Computed values

Calculations on a short-circuited TiN(111)/Hf$_{0.5}$Zr$_{0.5}$O$_2$(001)/TiN(111) capacitor with a polar Pca2_1 film and Ti-terminated electrodes (8 cation planes thick, ordered alloy, rock-salt TiN strained to fit the film, abrupt single-domain model, polarization counted from cubic fluorite, with 1 O added for each outermost cation at its top interface, polarized toward the top interface) with r2SCAN+rVV10 (remark: not checked against measurements; a band edge is near the Fermi level in r2SCAN+rVV10, so carriers may spill into the film; electrons in the film probably pin an interface's barrier; the reference film became distorted at an interface) yield a shift in the top-electrode electron injection barrier, referenced to the stoichiometric interface of -0.10 eV.
Calculations on a short-circuited W(110)/Hf$_{0.5}$Zr$_{0.5}$O$_2$(001)/W(110) capacitor with a polar Pca2_1 film (8 cation planes thick, ordered alloy, bcc W strained to fit the film, abrupt single-domain model, polarization counted from cubic fluorite, with Hf in place of all the outermost cations at its top interface, polarized away from the top interface) with PBEsol on r2SCAN+rVV10 geometries (remark: not checked against measurements) yield a shift in the top-electrode electron injection barrier, referenced to the stoichiometric interface of -0.07 eV.
Calculations on a short-circuited Ru(0001)/Hf$_{0.5}$Zr$_{0.5}$O$_2$(111)/Ru(0001) capacitor with a polar Pca2_1 film (6 cation planes thick, ordered alloy, hcp Ru strained to fit the film, abrupt single-domain model, polarization counted from cubic fluorite, with Hf in place of all the outermost cations at its top interface, polarized away from the top interface) with LDA on r2SCAN+rVV10 geometries (remark: not checked against measurements) yield a shift in the top-electrode electron injection barrier, referenced to the stoichiometric interface of -0.07 eV.
Calculations on a short-circuited Ru(0001)/wurtzite AlN(0001)/Ru(0001) capacitor (8 cation planes thick, hcp Ru strained to fit the film, abrupt single-domain model, with 2/3 N added for each outermost cation at its top interface, polarized away from the top interface) with PBEsol on r2SCAN+rVV10 geometries (remark: not checked against measurements; sensitive to the k-mesh in the reference capacitor) yield a shift in the top-electrode electron injection barrier, referenced to the stoichiometric interface of -1.14 eV.
Calculations on a short-circuited Mo(110)/Hf$_{0.5}$Zr$_{0.5}$O$_2$(001)/Mo(110) capacitor with a polar Pca2_1 film (8 cation planes thick, ordered alloy, bcc Mo strained to fit the film, abrupt single-domain model, polarization counted from cubic fluorite, with Zn in place of all the outermost cations and 1 O removed for each outermost cation at its top interface, polarized toward the top interface) with LDA on r2SCAN+rVV10 geometries (remark: not checked against measurements; the film became distorted at an interface) yield a shift in the top-electrode electron injection barrier, referenced to the stoichiometric interface of 0.19 eV.
Calculations on a short-circuited Pt(111)/wurtzite Al$_{0.67}$Sc$_{0.33}$N(0001)/Pt(111) capacitor (8 cation planes, ordered alloy with zigzag minority-cation chains, fcc Pt in-plane strained to the film, abrupt interfaces and one domain, all top-interface cations of the film replaced by Sc, polarization pointing into the film from the top interface) with TASK on r2SCAN+rVV10 geometries (remark: not checked against measurements) yield a shift in the top-electrode electron injection barrier, referenced to the stoichiometric interface of 0.42 eV.